Compound  Space group  Case  Functional  Remark  Result
one more CH3 adsorbate on a Rh(211) slab preloaded with 7.5 CH3 per nm²  -  1.07 nm² cell  rev-vdW-DF2  -  shortest C–Rh bond length between adsorbate and surface 2.06 Å; longest C-H bond length in the adsorbate 1.10 Å
a-InZnO (In:Zn = 1:2)  -  O atom (bonded to 2 In and 2 Zn; 3.35 Å from the defect) at an O vacancy (charge +2; the missing O was bonded to 2 In and 2 Zn; nearest metals Zn at 1.9 Å, In at 1.9 Å, Zn at 2.0 Å, In at 2.5 Å and Zn at 3.0 Å)  HSE06 on r2SCAN geometries  such values missed their lab check; a learned potential made the glass  C_Q (e²qQ/h) of ¹⁷O 3.37 MHz
ferroelectric orthorhombic hafnium dioxide  -  Sc dopant on a Hf site, charge +1, spin 1, about C1 symmetry, nucleus: O with 1 Sc at 2.15 Å and 2 Hf at 2.23 to 2.25 Å, with the most spin, mean of 2 alike  HSE06  a lower, rearranged state exists; the electron may be partly the host's own  N_p↑ − N_p↓ in the atom's PAW sphere 0.659 electrons
HBr(ad) → Br(ad) + H(ad) on the Si-terminated tetragonal WSi2(112) slab pre-dosed with 6.4 Br per nm²  -  1.24 nm² cell  optB88-vdW//rev-vdW-DF2  the same calculation in rev-vdW-DF2 missed its lab check on clean surfaces' barriers; the layer has a lower arrangement that the search missed; the surface itself rearranges  TS energy vs. gas-phase reactant 0.19 eV; ΔE_a,app (covered − clean), with gas-phase reference states 0.52 eV
hydroxyl-covered anatase TiO2(001) with a terminal OH density of 4.7 × 10¹⁴ cm⁻²  -  surface O atom (bonded to 2 Ti, and to Si of the adsorbate; 0.9 Å below the adsorbate-free surface's top heavy atom) beside intact adsorbed Si(nPr)(OMe)3, coverage 0.78 per nm²  r2SCAN+rVV10  the real surface's full reconstruction is left out  minimum bond distance r_min(O–Ti) 1.95 Å; longest O-Ti bond distance 2.02 Å; distance from surface O to the bonded Si atom of the adsorbate 1.71 Å
gas-phase loss of an Cl atom from CoCl2(thf), giving CoCl(thf)  -  thf: tetrahydrofuran  ωB97M-V//ωB97X-D3(BJ)  not checked against measurements  BDE at 0 K 3.82 eV
amorphous In-Ga-Zn oxide (In:Ga:Zn = 1:1:4)  -  O atom (bonded to 1 In and 3 Zn; 3.03 Å from the defect) at an O vacancy with one H 3.6 Å away (charge -1; as H on metal; the missing O was bonded to 2 In and 2 Zn; the metals nearest to the vacant site are In at 1.8 Å, In at 2.1 Å, Zn at 2.3 Å, Zn at 2.4 Å and In at 3.5 Å)  r2SCAN  not checked against measurements; a learned potential made the glass; it may ionize in a larger cell; metals trap two of the electrons, and in HSE06 such forms are almost never as stable as charge +1; without the cell's charged background, about 0.2 eV higher per unit of positive charge; with the core hole its sign may differ  O 1s BE shift (initial state only) vs. mean O BE of the defect-free film -0.11 eV; initial-state O 1s core-level shift (CLS) from the same atom's binding energy in the pristine structure 0.00 eV
otherwise bare InN(10-10)  -  reaction CH3* + H* → CH2* + H2(g) (elimination from an adsorbed fragment; the group's H leaves with the other site's H, and its C atom bonds to that site) at two bonded surface atoms (In-CH3 and N-H), 1.61 nm² cell  transition-state theory on HSE06-D3(BJ)//r2SCAN+rVV10  not checked against measurements; other bonds change too  log10 of the rate coefficient for crossing the barrier, in s⁻¹, at 400 °C -14.8; log10 of the rate coefficient for crossing the barrier, in s⁻¹, at 550 °C -9.5; log10 of the rate coefficient for crossing the barrier, in s⁻¹, at 700 °C -5.9
In5 cluster adsorbed on clean GaAs(110)  -  lowest form found, unreacted with the surface  PBEsol  the same calculation in r2SCAN+rVV10 missed its lab check; a larger cell may hold a lower, longer shape  energy gain per atom on clustering of isolated adatoms (positive if clustering is favourable) 0.37 eV; detachment energy of one atom to an isolated adatom 0.54 eV; per-atom atomization energy of the supported cluster, to free atoms and the bare surface 2.44 eV; binding energy relative to separate adsorbed clusters of 3 and 2 atoms (positive if bound) 0.65 eV
α-cristobalite SiO2(101) with 4.9 single silanols per nm²  -  C atom (in C12H14O3Y; bonded to H, O, 2 C and Y) of the adsorbed product of the step O-Y(MeCp)2* + O3 → O-Y(MeCp)(MeCpO3)* (earlier: Y(MeCp)3 binds at O-H and loses MeCp as MeCpH), coverage 0.61 per nm²  r2SCAN+rVV10  the product may have lower forms  interatomic distance between bonded C and H atoms 1.09 Å; interatomic distance between bonded C and O atoms 1.45 Å; smallest bonded C–C distance 1.51 Å; largest bonded C–C distance 1.57 Å; interatomic distance between bonded C and Y atoms 3.03 Å; height z (z = 0 at the top heavy atom of the adsorbate-free surface) 1.2 Å
TaN  P-6m2  cleavage through a sheet of Al on Ta sites in the (10-10) plane, WC-type structure, 2.95 Al per nm² or 1 per 4 primitive cells of the plane, neutral cell, cut between atomic planes 1.70 Å apart, with N outermost on one side and Ta on the other  r2SCAN  not checked against measurements; r2SCAN probably overstates the clean faces' magnetism  change in unrelaxed cleavage energy per Al atom with respect to the pristine crystal -3.10 eV; σ_max of the rigid traction–separation curve 49.6 GPa; relative change in peak traction with respect to the pure crystal -21.1 %
HI adsorbate on Ru(0001) precovered with ethylcyclopentadienyl at an areal density of 1.9 nm⁻²  -  1.59 nm² cell  r2SCAN+rVV10//rev-vdW-DF2  the same calculation in rev-vdW-DF2 missed its lab check on clean surfaces; an adsorbed state may be short-lived; the clean surface's cell may differ in width  weakening of adsorption relative to the clean surface (positive if weaker) 0.09 eV